DFT results

With r2SCAN, we obtain for monoclinic Sn<sub>4</sub>Ir<sub>4</sub>ZrHf<sub>3</sub> (space group Pm) an average distance between Hf and its 8 nearest neighbours of 2.932 Å and an average distance between Zr and its 8 nearest neighbours of 2.948 Å.
Calculations on monoclinic ZrHfS<sub>6</sub> (space group Pm) with r2SCAN+D3(BJ) yield an average distance between Hf and its 8 nearest neighbours of 2.615 Å and an average distance between Zr and its 8 nearest neighbours of 2.631 Å.
With HSE06+D3, we obtain for monoclinic ZrHf<sub>3</sub>Se<sub>12</sub> (space group Cm) an average distance between Hf and its 8 nearest neighbours of 2.747 Å and an average distance between Zr and its 8 nearest neighbours of 2.764 Å.
Calculations on Hf5TiRh8In2 (space group P2/m) with r2SCAN yield an average distance between Hf and its 8 nearest neighbours of 2.791 Å and an average distance between Ti and its 8 nearest neighbours of 2.677 Å.